Within r2SCAN and PBEsol+U, BiO4Ru (#7) is found to have a static dielectric constant κ of 56.5.

Within r2SCAN and r2SCAN+rVV10, Sr2CaP4 (Fdd2) is found to have a static dielectric constant κ of 15.8.

Within r2SCAN+U and HSE06, ZrTiF6 (R-3m) is found to have a static dielectric constant κ of 5.0.

Fe2ScSnO6 (P1) was studied in r2SCAN+U and HSE06, where its static dielectric constant κ equals 15.8.